| Crystal | Space group | Theory | Distance to the next valence band of its spin [eV] |
|---|---|---|---|
| hexagonal YFeO3 | P63cm | r2SCAN+U | 0.00 |